Computed values

Formula & Space group & System & Method & Remark & Result \\
\hline
rutile-phase TiO2 with 1 substitutional Ge on the Ti sublattice per 8-formula-unit supercell & - & Cm phase, epitaxially strained in the (110) plane to match MoO2, ideal rutile parent axes ordered a ≤ b & DFT-PBEsol & the same calculation in PBEsol on the r2SCAN+rVV10 structure missed its lab check; for one orientation of the dopants & ε∞,aa 6.06; ion-clamped dielectric constant along b 6.06; c-axis electronic dielectric constant 7.70 \\
gallium arsenide (GaAs) & - & Na on the Ga site (Na_Ga), q = -2, n_def = 1 × 10²⁰ cm⁻³, no scattering by free carriers & PBEsol (partly with r2SCAN force constants) + T-matrix and Boltzmann transport & the same calculation in r2SCAN missed its lab check on dopants that give free carriers; the defect's scattering is probably a little low; rough, as an atom is too loosely held to be harmonic & lattice thermal conductivity κL at 200 K 21.1 W m⁻¹ K⁻¹; lattice thermal conductivity κL at 400 K 12.7 W m⁻¹ K⁻¹; lattice thermal conductivity κL at 600 K 9.11 W m⁻¹ K⁻¹ \\
Pt & No. 225 & O in an interstitial position (O_i), energetically favored site, oxygen surrounded by 4 Pt, supplied by H2O decomposition giving off H2 & RPBE on rescaled r2SCAN geometries & the same calculation in r2SCAN missed its lab check on heats of solution; run without spin, though r2SCAN would give the crystal moments & dissolution energy neglecting zero-point vibrations 4.15 eV; solution energy E_sol with r²SCAN ZPE 3.96 eV \\
reaction H2* → 2 H* on Ru(0001) precovered with 2.9 tmm per nm² & - & 1.02 nm² cell, tmm: trimethylenemethane & rev-vdW-DF2 & this method missed its lab check on clean surfaces' barriers; an adsorbed state may be short-lived & energy barrier for the surface reaction from the adsorbed initial state 0.03 eV \\
the reaction W((CH3)3CN)2(N(CH3)2)2* → W((CH3)3CN)2(CH3NCH2)(N(CH3)2)* + H* on Si-terminated tetragonal WSi2(112) & - & - & optB88-vdW//rev-vdW-DF2 & the same calculation in rev-vdW-DF2 missed its lab check & energy barrier for the surface reaction from the adsorbed initial state 1.84 eV; transition-state energy referenced to the vapour-phase reactant -1.08 eV \\
an isolated pair of neutral Ru and Pt atoms & - & lowest electronic state found, the interaction energy over the bare nuclei's repulsion & scalar-relativistic r2SCAN & not checked against measurements & V(r)/[Z₁Z₂e²/(4πε₀r)] at a separation of 0.9 Å 0.00753; V(r)/[Z₁Z₂e²/(4πε₀r)] at a separation of 1 Å 0.00503 \\
free pair of neutral argon and yttrium atoms & - & spin treatment: unrestricted, state: lowest found & scalar-relativistic r2SCAN & - & S² expectation value at an internuclear distance of 0.6 Å 0.75; S² expectation value at an internuclear distance of 0.7 Å 0.75; S² expectation value at an internuclear distance of 0.8 Å 0.76; S² expectation value at an internuclear distance of 0.9 Å 0.75; S² expectation value at an internuclear distance of 1 Å 8.75; S² expectation value at an internuclear distance of 1.1 Å 3.77 \\
a-Si3N4 with 4.3 NH2/nm² and 4.3 NH/nm² & - & trichloro(propyl)silane adsorbed, 1.16 nm² supercell & r2SCAN+rVV10 & one patch of a glass that a learned potential made; the slab has a lower form & closest Cl···H contact, Cl of the molecule to H of the surface 2.68 Å; q_Bader of the adsorbed molecule -0.02 e \\
amorphous Si2N2O with 1.7 NH2, 3.4 OH and 3.4 NH per nm² & - & HfCl4 adsorbed on a full inhibitor layer of (dimethylamino)trimethylsilane (bound by SiMe3(NMe2) + H* → SiC3H9* + C2H7N; 2.5 per nm²), 1.18 nm² cell & HSE06-D3(BJ)//r2SCAN+rVV10 & not checked against measurements; one patch of a glass that a learned potential made; the slab has a lower form & molecular ΔE_ads (negative for binding) -0.68 eV \\
O3 on the bare palladium (111) surface & - & associative (non-dissociative) adsorption at 0.95 nm⁻² & rev-vdW-DF2 & the same calculation in r2SCAN+rVV10 missed its lab check; at best metastable, as a reacted form is lower in r2SCAN+rVV10 & E_slab+ads − E_slab − E_ads,free -1.86 eV \\
TiBr* → Ti* + Br* on Si-terminated TiSi2(111) in the C54 structure & - & - & rev-vdW-DF2 & this method missed its lab check; the top lies below the separated reactants or products & energy barrier for the surface reaction from the adsorbed initial state 0.97 eV \\
a-InGaZnO4 & - & O atom (bonded to 2 In and 1 Ga; 3.83 Å from the defect) at interstitial H (charge -1; as H on metal; nearest metals Zn at 1.7 Å, Ga at 1.7 Å, Ga at 3.1 Å, In at 3.4 Å and In at 3.4 Å) & DFT-r2SCAN & not checked against measurements; a learned potential made the glass; usually not the lowest form at this charge; includes a lasting rearrangement of the glass; without the cell's charged background, about 0.2 eV higher per unit of positive charge; with the core hole its sign may differ & initial-state O 1s core-level binding energy shift relative to the O average in the defect-free film -0.14 eV; ΔEB(O 1s, initial state) with respect to the same site in the defect-free cell -0.07 eV \\